DFT results

Compound	Case	Functional	Remark	¹¹⁵In nuclear quadrupole coupling constant (C_Q) [MHz]	Asymmetry parameter η of the electric field gradient tensor
amorphous InGaZnO4 (cooled at 270 K/ps)	In atom (bonded to 5 O; 3.64 Å from the defect) at an O vacancy holding one H (charge +1; as H on metal; the missing O was bonded to 1 In, 1 Ga and 2 Zn; nearest metals Ga at 1.9 Å, In at 2.2 Å, Zn at 2.3 Å, Zn at 2.5 Å and Zn at 3.6 Å)	r2SCAN meta-GGA	such values missed their lab check, which had only other elements; a learned potential made the glass; includes a lasting rearrangement of the glass; the sign means little, as η is near 1	-175	0.99